First-principles data

4H-SiC, complex of B substituting for Si and a C-on-Si antisite defect, 4H polytype, charge +1, on the Si site with 4 C at 1.88 to 1.89 Å, atom: Si with 4 C at 1.86 to 1.95 Å, 3.1 Å from the defect | HSE06 ΔSCF on r²SCAN geometries (remark: such values missed their lab check; the frozen core may make Si's shifts 10 to 20% too large) | Si 2p core-level shift relative to the same site in the perfect crystal: 0.62 eV | Si 2p core-level shift with respect to the site-averaged pristine bulk value: 0.60 eV
Si(110)/SiO2/HfO2 stack, Si atom (bonded to 4 O at 1.62 to 1.63 Å; 4.4 Å from the defect's centre; 1.1 Å into the amorphous SiO2 from the Si/SiO2 interface at the channel's lower face) at interstitial H (charge -1; 0.6 Å into the amorphous SiO2 from the SiO2/HfO2 interface nearest the channel's lower face) in a stack | r²SCAN ΔSCF on HSE06 geometries (remark: atoms' shifts narrowly missed their lab check; one small model of the interface; the frozen core made Si's shifts 12% too large in test molecules) | ΔEB(Si 2p) relative to the same atom in the defect-free system: -0.16 eV
SiO2/Si0.5Ge0.5(001) system with the in-plane lattice parameter fixed to that of Si, Si atom (bonded to 4 O at 1.53 to 1.69 Å; 1.5 Å from the defect's centre; 4.0 Å into the amorphous SiO2 from the interface) at an O dangling bond (backed by one Si) (charge -1; 5.5 Å into the amorphous SiO2 from the interface) in a stack | HSE06 ΔSCF (remark: atoms' shifts narrowly missed their lab check; one small model of the interface; the alloy is an ordered stand-in; the frozen core made Si's shifts 12% too large in test molecules; includes this model's interface dipole) | Si 2p XPS chemical shift relative to the average binding energy inside defect-free Si0.5Ge0.5: 1.06 eV
amorphous SiO2 on amorphous InGaZnO4, Si atom (bonded to 4 O at 1.58 to 1.68 Å; 3.3 Å from the defect's centre; 0.3 Å into the amorphous SiO2 from the interface) at an O vacancy (charge +2; 3.2 Å into the amorphous SiO2 from the interface) in a stack | PBEsol ΔSCF on HSE06 geometries (remark: atoms' shifts narrowly missed their lab check; one small model of the interface; includes a wider rearrangement of the stack; atoms move off their sites; the frozen core made Si's shifts 12% too large in test molecules) | Si 2p core-level shift with respect to the mean binding energy in the interior of a-SiO2 without the defect: -0.04 eV | Si 2p binding energy shift due to initial-state effects, relative to the line averaged over the interior of the amorphous SiO2 before the defect is introduced: 0.47 eV | final-state contribution to the Si 2p core-level shift relative to the mean line inside defect-free amorphous SiO2: -0.51 eV
SiO2/Si0.75Ge0.25(001) system with the in-plane lattice parameter fixed to that of Si, Si atom (bonded to 3 Si at 2.32 to 2.37 Å and 1 Ge at 2.41 Å; 3.9 Å from the defect's centre; 6.3 Å into the Si0.75Ge0.25 from the interface) at a Ge vacancy (charge -2; 6.3 Å into the Si0.75Ge0.25 from the interface) in a stack | r²SCAN ΔSCF on HSE06 geometries (remark: atoms' shifts narrowly missed their lab check; one small model of the interface; the alloy is an ordered stand-in; the frozen core made Si's shifts 12% too large in test molecules) | ΔEB(Si 2p) relative to the same atom in the defect-free system: -0.82 eV
amorphous SiO2 with an amorphous HfO2 overlayer, Si atom (bonded to 4 O at 1.61 to 1.66 Å; bonded to the added O; 0.9 Å into the amorphous SiO2 from the interface) at interstitial O (charge -2; 0.3 Å into the amorphous SiO2 from the interface) in a stack | HSE06 ΔSCF (remark: atoms' shifts narrowly missed their lab check; one small model of the interface; includes a wider rearrangement of the stack; atoms move off their sites; the frozen core made Si's shifts 12% too large in test molecules) | Si 2p core-level shift with respect to the mean binding energy in the interior of a-SiO2 without the defect: -0.40 eV
SiO2 on (001)-oriented Si, Si atom (bonded to 1 F at 1.58 Å and 3 O at 1.60 to 1.63 Å; bonded to the added F; 1.9 Å into the amorphous SiO2 from the interface) at a regular Si-Si bond with added 2 F (charge 0; 1.1 Å into the amorphous SiO2 from the interface) in a stack | PBEsol ΔSCF on HSE06 geometries (remark: atoms' shifts narrowly missed their lab check; one small model of the interface; atoms move off their sites; the frozen core made Si's shifts 12% too large in test molecules) | ΔEB(Si 2p) relative to the same atom in the defect-free system: 1.25 eV | initial-state Si 2p binding energy shift relative to the same atom in the defect-free structure: 0.42 eV | final-state term of ΔEB(Si 2p) relative to the same atom in the defect-free model: 0.83 eV
nitrided SiO2 layer on the basal faces of 4H-SiC, Si atom (bonded to 2 O at 1.64 to 1.66 Å, 1 C at 2.00 Å and 1 Si at 2.53 Å; 1.4 Å from the defect's centre; 1.3 Å into the amorphous SiO2 from the interface at the C face (000-1) of 4H-SiC) at an O vacancy (charge 0; 1.5 Å into the amorphous SiO2 from the interface at the C face (000-1) of 4H-SiC) in a stack | PBEsol ΔSCF on HSE06 geometries (remark: atoms' shifts narrowly missed their lab check; one small model of the interface; the frozen core made Si's shifts 12% too large in test molecules) | ΔEB(Si 2p) relative to the same atom in the defect-free system: -0.64 eV | initial-state Si 2p binding energy shift relative to the same atom in the defect-free structure: -0.13 eV | final-state term of ΔEB(Si 2p) relative to the same atom in the defect-free model: -0.51 eV